Calculated properties

Task: estimate the PBEsol result for NaCl-type NdTe.
Answer: shear modulus 23 GPa and Young's modulus 63 GPa

Task: estimate the r2SCAN result for monoclinic Zr6CN2 [C2/m].
Answer: shear modulus 87 GPa and Young's modulus 220 GPa